1. C6* (chain) → CCCC* + C2* on Ru(10-15), chain-C6: a chain of bare carbon atoms: rev-vdW-DF2 (remark: not checked against measurements) reaction energy with each species adsorbed separately -0.81 eV